Simulation summary

- B2H6 on the clean Ta-terminated (0001) surface of θ-TaN, coverage 1.12 per nm², reacted: split into BH (on Ta), 3 × H (on Ta) and BH2 (on Ta), 5 B-H bonds opened: RPBE (remark: the surface is metastable, as it has a lower form) minimum B-Ta distance between adsorbate B and surface Ta 2.17 angstrom